Simulation summary

At the r²SCAN+rVV10//rev-vdW-DF2 level, Co(CO)₃(NO)* → Co(CO)₃* + NO* on Al/Co-terminated CoAl(110) with 17.6 Co/nm² preadsorbed (lateral cell area: 0.91 nm²) (remark: the same calculation in rev-vdW-DF2 missed its lab check on clean surfaces' barriers; the energy of spin polarization is rev-vdW-DF2's; no saddle was found on the path; the slab's lower magnetic state isn't used) shows a highest energy on the proposed pathway, relative to the vapour-phase reactant of -4.73 eV. According to RPBE//rev-vdW-DF2, the reaction CH3CH(CH2)NCHCH* → CH3C(CH2)NCHCH* + H* on Ni/Si-terminated NiSi(010) (axes b < a < c) (remark: not checked against measurements) has a ΔE_r (each adsorbed species calculated separately) of 0.25 eV.